Simulation summary

crystal  symmetry  theory  result
Pb4AtI7  Cm  rVV10  V/N 43.1 A^3/atom
AgF₆Ru  R3̄, No. 148  PBEsol0  theoretical band gap 3.01 eV